Computed values

Calculations on TiMoN2 in P4/mmm with LDA yield a DOS(E_F) of 0.542 states/eV per atom and an average Fermi velocity of 5.743 10⁵ m/s.